DFT results

We ran r2SCAN and r2SCAN+rVV10 on Sn4SeS3 (Pm) (remark: signs depend on the cell's orientation) and found that its EO coefficient r33 is 3.40 pm/V, its EO coefficient r11 is 2.42 pm/V, its EO coefficient r62 is 1.38 pm/V, its EO coefficient r21 is 1.38 pm/V, its EO coefficient r13 is 1.30 pm/V and its EO coefficient r23 is 0.62 pm/V.
We ran HSE06 with spin–orbit coupling on monoclinic CoSb2 (P21/c) and found that its thermopower S (undoped, T = 300 K) is 8 μV K⁻¹, its thermopower S (undoped, T = 600 K) is 6 μV K⁻¹ and its thermopower S (undoped, T = 900 K) is 4 μV K⁻¹.
When blödite-type Na₂Cd(SO₄)₂·4H₂O is calculated with r2SCAN, the dimensionless Fröhlich coupling strength for electrons is 4.09, the stabilisation energy of the electron polaron is 197 meV, the polaron mass for electrons is 1.5 m₀ and the average longitudinal optical (LO) phonon energy is 45 meV.
Measurements on O2Te (paratellurite, P41212) find a thermal conductivity of 3 W/(m K) (single crystal). When O₂Te (P1̄, triclinic) (absolute temperature 300 K) is calculated with r2SCAN+rVV10, the lattice thermal conductivity (kL) is 2.5 W/(m K), the lattice thermal conductivity κ_pure of isotopically pure material is 2.5 W/(m K), the phonon thermal conductivity for a grain size of 100 nm is 2.0 W/(m K), the lattice contribution to the thermal diffusivity is 1.2 mm²/s, the ρc_v is 2.18 MJ/(m³ K) and the heat-capacity-weighted anharmonic phonon linewidth as a percentage of frequency is 3.4.
When Mn₃Si₂Te₆ (P3̄1c, trigonal) is calculated with r2SCAN+rVV10, the square root of the per-axis mean-square displacement (MSD) of Mn at 298 K is 0.128 Å, the square root of the per-axis mean-square displacement (MSD) of Si at 298 K is 0.099 Å and the square root of the per-axis mean-square displacement (MSD) of Te at 298 K is 0.107 Å.
We ran r2SCAN+U+rVV10 on Ni₃(PO₄)₂·8H₂O (C2/m, monoclinic) (remark: without LO-TO splitting) and found that its ω_max(Γ) is 3506 cm⁻¹.
When Co₂O₄Zn (Fd3̄m, cubic) is calculated with r2SCAN+U, the square root of the per-axis mean-square displacement (MSD) of Zn at 298 K is 0.065 Å, the square root of the per-axis mean-square displacement (MSD) of Co at 298 K is 0.049 Å and the square root of the per-axis mean-square displacement (MSD) of O at 298 K is 0.061 Å.
When ScNi2Al (Fm-3m) is calculated with r2SCAN, the TCR at 300 K is 0.36 % per K, the electrical resistivity at 77 K is 2.3 μΩ cm, the 300 K resistivity of a 8 nm line along the most conductive of the three axes is 18 μΩ cm, the current-weighted average electron MFP ⟨ℓ⟩ at 300 K is 7.3 nm, the Drude relaxation time at 300 K is 12 fs and the Wiedemann–Franz estimate of κe at T = 300 K is 55 W/(m K).
When MnO₅Se₂ (Pbcn, orthorhombic) is calculated with r2SCAN+U and HSE06, the maximum polar-mode LO frequency ωLO is 898 cm⁻¹.
We ran HSE06 with spin–orbit coupling on Sr3As4 (Fdd2) and found that its S (undoped, τ ∝ 1/DOS, 600 K) is -869 μV K⁻¹ and its S (undoped, τ ∝ 1/DOS, 900 K) is -570 μV K⁻¹.
We ran r2SCAN on CuLa (Pnma, orthorhombic) and found that its centroid of the La-projected phonon DOS is 82 cm⁻¹ and its centroid of the Cu-projected phonon DOS is 113 cm⁻¹.
We ran r2SCAN on CaH₂O₇P₂ (C2/c, monoclinic) (absolute temperature 300 K) and found that its frequency at which the normalised accumulated lattice thermal conductivity for 100 nm crystallites reaches 50% is 64 cm⁻¹ and its frequency at which the normalised accumulated lattice thermal conductivity for 100 nm crystallites reaches 90% is 207 cm⁻¹.
We ran r2SCAN with spin–orbit coupling on IrSe₂ (Pnma, orthorhombic) (remark: The undoped crystal's own electrons and holes change the coefficient by 10 μV/K or more up to 10²¹ per cm³ at 300 K, up to 10²¹ at 600 K and up to 10²¹ at 900 K, and the second set's often at heavier doping and lower temperature too. Those values hang on the overlap, and on giving electrons and holes the same relaxation time. r2SCAN can close a real gap. HSE06 gives these bands no gap) and found that its intrinsic Scc(300 K) is -21 μV K⁻¹, its intrinsic Scc(600 K) is -24 μV K⁻¹ and its intrinsic Scc(900 K) is -30 μV K⁻¹.
When ordered Mg₀.₁₂₅Zn₀.₈₇₅Se (F4̄3m, cubic) is calculated with r2SCAN, the square root of the per-axis mean-square displacement (MSD) of Mg at 298 K is 0.116 Å, the square root of the per-axis mean-square displacement (MSD) of Zn at 298 K is 0.115 Å and the square root of the per-axis mean-square displacement (MSD) of Se at 298 K is 0.100 Å.
We ran HSE06 with spin–orbit coupling on holes in pyrochlore Lu₂O₇Ti₂ and found that its thermoelectric power (TEP) at 900 K with doping of 1e+18 per cubic centimetre is 809 μV K⁻¹, its thermoelectric power (TEP) at 900 K with doping of 1e+19 per cubic centimetre is 610 μV K⁻¹, its thermoelectric power (TEP) at 900 K with doping of 1e+20 per cubic centimetre is 412 μV K⁻¹ and its thermoelectric power (TEP) at 900 K with doping of 1e+21 per cubic centimetre is 214 μV K⁻¹.
When holes in InSe₃Te (P2₁/m, monoclinic) is calculated with HSE06 with spin–orbit coupling, the (PF/τ)_max (300 K) is 1.8 ×10¹⁰ W/(m K² s), the (PF/τ)_max (600 K) is 5.3 ×10¹⁰ W/(m K² s) and the (PF/τ)_max (900 K) is 7.0 ×10¹⁰ W/(m K² s).
When Nd₂Zn₁₇ (R3̄m, rhombohedral) is calculated with r2SCAN, the ρa(300 K) is 19 μΩ cm and the c-axis resistivity at 300 K is 16 μΩ cm.
We ran HSE06 with spin–orbit coupling on ordered SiTe₁.₅S₀.₅ (Cm, monoclinic) and found that its Seebeck coefficient along the most conductive principal axis at 900 K without doping is -528 μV K⁻¹, its undoped Seebeck coefficient along the second-best conducting direction at 900 K is -537 μV K⁻¹ and its intrinsic thermopower along the third most conductive direction at 900 K is -207 μV K⁻¹.
We ran HSE06 with spin–orbit coupling on conduction electrons in ordered GeTe₀.₅Se₀.₅ (R3m, rhombohedral) and found that its thermoelectric power (TEP) at 600 K with doping of 1e+18 per cubic centimetre is -179 μV K⁻¹, its thermoelectric power (TEP) at 600 K with doping of 1e+19 per cubic centimetre is -330 μV K⁻¹, its thermoelectric power (TEP) at 600 K with doping of 1e+20 per cubic centimetre is -181 μV K⁻¹ and its thermoelectric power (TEP) at 600 K with doping of 1e+21 per cubic centimetre is -59 μV K⁻¹.
We ran r2SCAN+rVV10 on defect chalcopyrite CdGa₂Se₄ and found that its vibrational Helmholtz energy A_vib at 50 K is 27 meV per atom, its vibrational Helmholtz energy A_vib at 100 K is 22 meV per atom, its vibrational Helmholtz energy A_vib at 200 K is 0.0 meV per atom, its vibrational Helmholtz energy A_vib at 298 K is -34 meV per atom, its vibrational Helmholtz energy A_vib at 600 K is -180 meV per atom and its vibrational Helmholtz energy A_vib at 1000 K is -434 meV per atom.
When Ge₂Hf₃ (P4/mbm, tetragonal) is calculated with r2SCAN, the ωp is 3.4 eV, the rms Fermi velocity √⟨v_F²⟩ is 0.36 ×10⁶ m/s, the sum of the spin-up and spin-down DOS at the Fermi energy is 0.64 per eV per atom, the Eliashberg coupling constant λ is 0.48, the electron–phonon transport coupling constant λtr is 0.51 and the phonon energy at which the cumulative transport electron-phonon coupling reaches half its total is 13 meV.
We ran r2SCAN on Ag₂MgS₄Sn (I4̄, tetragonal) and found that its hole polaron binding energy (Fröhlich model) is 35 meV and its electron polaron binding energy (Fröhlich model) is 17 meV.
When AgInS₄Si (I4̄, tetragonal) is calculated with r2SCAN, the average second-order on-site IFC of Ag atoms is 47 N/m, the average second-order on-site IFC of In atoms is 155 N/m, the average second-order on-site IFC of Si atoms is 300 N/m and the average second-order on-site IFC of S atoms is 155 N/m.
We ran r2SCAN on Ta3W (P4/mmm) and found that its maximum phonon energy is 23 meV.